First-principles data

crystal, case, theory, remark, result
"SiMe3(OMe) adsorbed on Ru(0001), with a quarter layer of O in hcp hollows (2×2)", "adsorbed without dissociation, 0.99/nm²", rev-vdW-DF2, not checked against measurements, adsorption energy (negative if bound) -0.72 eV
MoO2Cl2 adsorbed on amorphous HfO2 with 6.7 F per nm², "coverage 0.84 per nm², intact", RPA@PBEsol//r²SCAN+rVV10, "not checked against measurements; one small patch, and a learned potential made the glass; the surface is metastable, as it has a lower form; at best metastable, as a reacted form is lower in r2SCAN+rVV10", adsorption energy (negative if bound) -1.15 eV
N2 adsorbed on N-terminated ε-TaN(10-11), -, RPBE//rev-vdW-DF2, the same calculation in rev-vdW-DF2 missed its lab check, adsorption energy (negative if bound) -0.93 eV; formation energy (against NH3(g) and H2(g)) 0.68 eV
"HCOOH adsorbed on Si(100)-(2×1), with one Cl on each dimer atom", "coverage 0.85 per nm², intact", r²SCAN+rVV10, "not checked against measurements; at best metastable, as a reacted form is lower in r2SCAN+rVV10", adsorption energy (negative if bound) -0.24 eV
WF6 adsorbed on the hydroxylated monoclinic ZrO2 (-111) surface (4.5 bridging OH/nm²), "adsorbed without dissociation, 0.75/nm²", ωB97M-V//r²SCAN+rVV10, not checked against measurements; a bond of the surface opens, adsorption energy (negative if bound) -2.94 eV
"Cr(CO)6 adsorbed on fluorinated α-Al2O3(0001), with 15.3 bridging F per nm²", "coverage 0.73 per nm², intact", HSE06-D3//r²SCAN+rVV10, not checked against measurements, adsorption energy (negative if bound) -0.46 eV
HBr on GaN(0001) with 75% of top Ga sites capped by OH and 25% by H2O, "adsorbed without dissociation, 0.95/nm²", rev-vdW-DF2//r²SCAN+rVV10, "not checked against measurements; the slab has an unscreened polarization field; the surface is metastable, as it has a lower form; at best metastable, as a reacted form is lower in r2SCAN+rVV10", adsorption energy (negative if bound) -0.21 eV
atomic Cl adsorbed on Ni-terminated δ-Ni2Si(100) (axes b < a < c), -, RPBE//rev-vdW-DF2, the same calculation in rev-vdW-DF2 missed its lab check, adsorption energy (negative if bound) -3.08 eV; formation energy (against HCl(g) and H2(g)) -0.88 eV
SiMeCl3 adsorbed on α-cristobalite SiO2(101) with 2.4 OSiMe3 and 2.4 OH per nm², "adsorbed without dissociation, 0.61/nm²", r²SCAN+rVV10, not checked against measurements; one of several forms of this termination, adsorption energy (negative if bound) -0.42 eV
Al(CH3)2I/Mo(111) adsorption system, -, rev-vdW-DF2, "this method missed its lab check; some starts fell apart, so it may be short-lived", "adsorption energy (negative if bound) -3.52 eV; formation energy (against Al(s), CH4(g), HI(g) and H2(g)) -3.25 eV"
"TiCl4 adsorbed on fluorinated hexagonal La2O3(0001), with 15.0 F per nm²", "adsorbed without dissociation, 0.83/nm²", ωB97M-V//r²SCAN+rVV10, "not checked against measurements; one of several forms of this termination; the surface is metastable, as it has a lower form", adsorption energy (negative if bound) -0.99 eV
SiClF3(ads) on PtSi(011) (b < a < c setting) with outermost Si layer, -, rev-vdW-DF2, this method missed its lab check, "adsorption energy (negative if bound) -0.27 eV; formation energy (against HF(g), SiH4(g), HCl(g) and H2(g)) -4.91 eV"